DFT results

compound; symmetry; case; theory; remark; result
non-crystalline Ga-Zn oxide of metal composition Ga:Zn = 1:5; -; "Zn atom (bonded to 5 O; to 4 O without the defect; 3.74 Å from the defect) at interstitial H (charge -1; as a hydroxyl; nearest metals Zn at 2.4 Å, Ga at 2.4 Å, Zn at 2.5 Å, Zn at 2.7 Å and Zn at 2.7 Å)"; LAK on r2SCAN geometries; "such values missed their lab check; a learned potential made the glass; metals trap two of the electrons, and in HSE06 such forms are almost never as stable as charge +1; includes a lasting rearrangement of the glass"; ⁶⁷Zn quadrupolar coupling constant C_Q 16.6 MHz
cubic MgZn₇Se₈; F-43m, no. 216; interstitial Au atom, ordered phase of the alloy; DD-RSH-CAM; "a lower state may be missing; a charge may not be stable; this method missed its lab check on levels"; "no-phonon line energy for hole trapping by the defect in charge state 0 2.82 eV; reorganization energy for hole capture by the q = 0 defect 0.54 eV; average phonon energy for hole capture in charge state 0 21 meV; classical barrier height E_b for nonradiative h⁺ capture at q = 0 2.44 eV; luminescence band maximum for radiative capture of a hole by the defect with charge 0 2.29 eV; emission bandwidth at room temperature for hole capture by a center of charge 0 0.40 eV"
bilayer of MoSiGeN4 (N-Ge-N-Mo-N-Si-N from the bottom) on WSi2N4 in AbBcBbA BaAcAaB stacking; -; stacking listed bottom to top, anions in uppercase, layers strained to a common in-plane lattice constant; DFT-LDA; not checked against measurements; "vacuum-aligned VBM (upper-side vacuum) -4.614 eV; E_CBM w.r.t. the vacuum above the top surface -3.935 eV"
bilayer of GaSe-type GaInSe2 (Se-Ga-In-Se from the bottom) on SnSe2 midway between AbC AccA and AbC BaaB stacking; -; stacking listed bottom to top, anions in uppercase, layers strained to a common in-plane lattice constant; HSE06-D3(BJ) on r2SCAN+rVV10 geometries; "not checked against measurements; sensitive to the layer spacing, which this method didn't relax"; energy relative to AbC AccA stacking 26.99 meV per unit cell
alpha-quartz SiO₂; P3₂21, no. 154; complex formed by P at the Si position and Sn at the Si position, total magnetic moment 0 μB for q = +1 and 1 μB for q = 0; HISS; such values missed their lab check; "Franck–Condon energy E_FC in final charge state +1, from the ground-state geometry of initial charge state 0 2.33 eV; Franck–Condon energy E_FC in final charge state 0, from the ground-state geometry of initial charge state +1 1.95 eV"
Pt2Al3; P-3m1; free-standing 1.03 nm diameter [10-10] nanowire, 38 atoms per repeat, as Al22Pt16; RPBE on rescaled r2SCAN geometries; not checked against measurements; "formation energy per atom relative to the bulk compound at 0 K (chemical potential of excess atoms taken from platinum metal) 0.551 eV/atom; surface energy per nominal area at 0 K (excess atoms referenced to Pt metal) 1.39 J/m2"
SiH₄ on Si-terminated C54 TiSi₂(111) with 6.6 preadsorbed I atoms per nm²; -; periodic surface cell of 1.36 square nanometres; rev-vdW-DF2; "this method missed its lab check on clean surfaces; the surface itself rearranges; an adsorbed state may be short-lived"; adsorbate binding energy (negative = attractive) -0.20 eV
Al(Me-amd) adsorbed on Cu(111); -; Me-amd: N,N'-dimethylacetamidinate; rev-vdW-DF2; this method missed its lab check; formation energy relative to Al(s), CH₄(g), NH₃(g) and H₂(g) 2.54 eV